{"compound": "Ga5BN4As2", "space_group": "P3m1", "method": "PET-MAD-S 1.6 (machine-learned potential)", "lowest zone-center optical phonon frequency (negative if imaginary) [cm^-1]": 50.00}
{"compound": "LiMgGa2Ge2", "space_group": "P3m1", "method": "MACE-MPA-0 (machine-learned potential)", "lowest zone-center optical phonon frequency (negative if imaginary) [cm^-1]": 74.44}
{"compound": "tin selenide", "system": "free-standing 2D crystal", "method": "r²SCAN", "remark": "doubtful: it relaxed to a cell whose proportions differ from the given one's by over 8%", "lowest zone-center optical phonon frequency (negative if imaginary) [cm^-1]": 51.09}
{"compound": "anatase TiO2", "space_group": "I41/amd", "system": "+1% biaxial strain in the (001) plane", "method": "r²SCAN", "lowest zone-center optical phonon frequency (negative if imaginary) [cm^-1]": 116.4}
{"compound": "ordered ZnTe0.25Se0.75", "space_group": "P-43m", "method": "PET-OMat-S+D3(BJ) (machine-learned potential)", "lowest zone-center optical phonon frequency (negative if imaginary) [cm^-1]": 59.38}
{"compound": "alpha-titanium", "space_group": "P63/mmc", "system": "+1.5% equibiaxial strain in (0001)", "method": "LDA", "lowest zone-center optical phonon frequency (negative if imaginary) [cm^-1]": 118.6}
{"compound": "Ca2AuAs", "space_group": "Fm-3m", "system": "+3% biaxial strain parallel to (110), zero out-of-plane strain", "method": "PBEsol", "lowest zone-center optical phonon frequency (negative if imaginary) [cm^-1]": 45.59}
{"compound": "hcp palladium", "space_group": "P63/mmc", "method": "r²SCAN", "lowest zone-center optical phonon frequency (negative if imaginary) [cm^-1]": 62.51}
{"compound": "FePtCo6", "space_group": "P4/mmm", "method": "SevenNet-l3i5 (machine-learned potential)", "lowest zone-center optical phonon frequency (negative if imaginary) [cm^-1]": 68.82}
{"compound": "TiAlN2", "space_group": "P4/mmm", "method": "PBEsol", "lowest zone-center optical phonon frequency (negative if imaginary) [cm^-1]": 282.9}
{"compound": "PdNi7", "space_group": "C2/m", "method": "EAM (force field)", "lowest zone-center optical phonon frequency (negative if imaginary) [cm^-1]": 116.7}
{"compound": "TaSi5C6", "space_group": "P3m1", "method": "GFN1-xTB (tight binding)", "lowest zone-center optical phonon frequency (negative if imaginary) [cm^-1]": 63.97}